DFT results

crystal, space group, system, method, remark, result
AlBN₂, P-4m2, +1.2% shear strain between [100] and [001], PBEsol, without LO-TO splitting, highest zone-center phonon 940 cm⁻¹
strontium aluminum niobate, P4/mmm, -, PBEsol, -, formation energy -3.09 eV per atom
InGaAl5As7, Cm, +1% uniaxial strain along [010], PBE, -, volume 24.5 Å³ per atom
B27 titanium monosilicide, -, +1.6% biaxial strain in the (010) plane, PBEsol, -, volume 14.8 Å³ per atom
HgSTe₅Zn₅, P3m1, -, PBEsol, -, bulk modulus 50 GPa
C₂CrTa, R-3m, -, PBEsol, -, density 10.92 g/cm³; mean distance to the nearest neighbour 2.116 Å; lattice constant a 3.075 Å; lattice constant c 14.32 Å; mean distance from the Cr site to its 6 nearest neighbours 2.091 Å
CuO, -, "sheet, on the lattice of SnO", PBE+SOC, -, density of states within about 0.4 eV of the Fermi level 0.439 states/eV per atom
C₈Si₇Zr, R3m, -, SevenNet-l3i5 (machine-learned potential), -, shear modulus (Hill average) 55.13 GPa; Young's modulus (Hill average) 150.5 GPa; elastic constant C11 348.2 GPa; elastic constant C12 121.4 GPa; elastic constant C13 81.29 GPa; elastic constant C33 408.0 GPa
cesium tetrachloroplatinate, P4/mmm, -, PET-OMAD-S (machine-learned potential), without LO-TO splitting, highest zone-center phonon 330 cm⁻¹
CMoNNb, Pmm2, -, PBE, -, volume 10.8 Å³ per atom
h-BN, P63/mmc, "-2.4% uniaxial strain along [11-20], other dimensions held", revPBE, doubtful, hole mass (harmonic mean over directions) 0.907 m_e
Cl₄Li₂Mn, Cmmm, -, PET-OMat-S (machine-learned potential), -, bulk modulus 24 GPa
BiFe₂O₆Ti, R3, at 12 GPa, PBEsol, -, density of states within about 0.2 eV of the Fermi level 0.746 states/eV per atom; largest spin moment on one atom 3.415 μB
CSi₇, Pmm2, -, PBE, without LO-TO splitting, highest zone-center phonon 682 cm⁻¹
GeO₄Sn, P-3m1, at 2 GPa, PBE, -, lattice constant a 5.866 Å; lattice constant c 9.939 Å; density 2.863 g/cm³; mean distance to the nearest neighbour 1.805 Å; mean distance from the Sn site to its 4 nearest neighbours 1.886 Å
NaHNb2O6, R3, -, PBEsol, -, electron effective mass 1.04 electron masses
Se₅Te₃W₄, Cm, -, PET-MAD-S 1.6+D3(BJ) (machine-learned potential), -, bulk modulus 43 GPa
CdMgTe₂, P3m1, -1.6% biaxial strain in the (0001) plane, PET-MAD-S 1.6 (machine-learned potential), -, volume 33.8 Å³ per atom
C₂Hf₄N₃Zr, Imm2, -, PBE, -, density of states within about 0.2 eV of the Fermi level 0.243 states/eV per atom
GeNi₂SiTi₂, P2₁/m, -1% biaxial strain in the (010) plane, LDA, -, "energy relative to the unstrained cell 2.568 meV/atom; mean in-plane stress, positive in tension -3.205 GPa"
TaMoCSi, R3m, +1.6% biaxial strain in the (0001) plane, r2SCAN, -, lattice constant a 3.156 Å; lattice constant c 19.06 Å; density 9.609 g/cm³; mean distance to the nearest neighbour 2.279 Å; shortest distance from Mo to its first shell of neighbours 2.127 Å; longest distance from Mo to its first shell of neighbours 2.127 Å
AlHfN₃Zr₃, P-6m2, -, PET-OMAD-S (machine-learned potential), -, bulk modulus 175 GPa
AlO₈SbSr₄, C2/m, -, PBE, -, density 5.297 g/cm³; mean distance to the nearest neighbour 2.120 Å; lattice constant a 13.18 Å; lattice constant b 3.957 Å; lattice constant c 7.903 Å; β of the conventional cell 107.4 °
Ga4Se3S, R3m, +1.6% biaxial strain in the (0001) plane, PET-OMat-S+D3(BJ) (machine-learned potential), -, volume 24.2 Å³ per atom